First-principles data

1. K2BaBe2H8 (space group R-3m): HSE computed band gap 5.13 eV
2. LaTeF (space group P4/nmm, No. 129): HSE computed band gap 1.33 eV